Computed values

When LiSrN in I4mm is calculated with DFT-PBEsol, the electron effective mass is 0.23 m_e.
When AgBa2O2I in R-3m is calculated with DFT-r2SCAN, the electron effective mass is 0.88 m_e.
We ran DFT (LDA) on TiHfN2O in I4mm (remark: doubtful) and found that its electron effective mass is 0.29 m_e.
We ran DFT-r2SCAN on Mg5Hg2S6Se in Imm2 and found that its electron effective mass is 0.29 m_e.
When AgBGeO4 in I-4 is calculated with DFT-PBEsol, the electron effective mass is 0.38 m_e.
When AuCaSrSb in F-43m is calculated with DFT (LDA), the electron effective mass is 0.12 m_e.
When K2TeO4 in I-42m is calculated with r²SCAN+D3(BJ)-ATM, the electron effective mass is 0.77 m_e.
When PbBeS2 in Pmc2_1 is calculated with vdW-DF3-opt1, the electron effective mass is 0.53 m_e.
When HgMgS2 in P-4m2 is calculated with DFT-PBEsol, the electron effective mass is 0.14 m_e.
We ran DFT-r2SCAN on LiCaSeCl in R3m and found that its electron effective mass is 0.43 m_e.
When CdLiKO2 in P3m1 is calculated with optB86b-vdW, the electron effective mass is 0.30 m_e.
When ZnMg3S4 in R-3m is calculated with DFT (LDA), the electron effective mass is 0.30 m_e.
We ran DFT-r2SCAN on Ba2AlTaO6 in P4/mmm (remark: doubtful) and found that its electron effective mass is 0.44 m_e.
When RbKAu4P2 in I-4 is calculated with rMS-RPBEl (remark: doubtful: it relaxed to a cell whose proportions differ from the given one's by over 8%), the electron effective mass is 0.23 m_e.
We ran DFT (LDA) on Ca2BaBr6 in P-31m and found that its electron effective mass is 0.34 m_e.
When AsSeCl in P63mc is calculated with DFT (LDA), the electron effective mass is 0.28 m_e.